Q: What does detailed balance with unit sticking on optB88-vdW//rev-vdW-DF2 give for adsorbed AlF on Al/Co-terminated CoAl(110) (remark: the same calculation in rev-vdW-DF2 missed its lab check on binding energies)?
A: The log10(kd/s⁻¹) for desorption at 200 °C is -12.7, the log10(kd/s⁻¹) for desorption at 300 °C is -7.8 and the log10(kd/s⁻¹) for desorption at 400 °C is -4.4.